Simulation summary

Ga$_2$GeO$_5$ [#12]
functional: DFT-r2SCAN
magnetic moment: 0.00 μB per atom

TiPd$_3$Si$_3$ [#194]
functional: DFT-r2SCAN
volume: 16.7 A^3/atom

CrSbS$_3$ [#62]
functional: DFT-r2SCAN
magnetic moment: 0.60 μB per atom

Cu2MoO3 [P21/m]
functional: DFT-r2SCAN
ρ$_{calc}$: 5.79 g/cm³
energy above the lowest-energy combination of other phases: 43 meV atom⁻¹
cohesive energy (E$_{coh}$): 5.00 eV/atom
density of states at the Fermi level: 0.17 per eV per atom